{"compound": "Sn2Sb2Te3Se2", "space_group": "Cm", "method": "PBEsol+D3(BJ)", "E_f [eV atom⁻¹]": -0.20}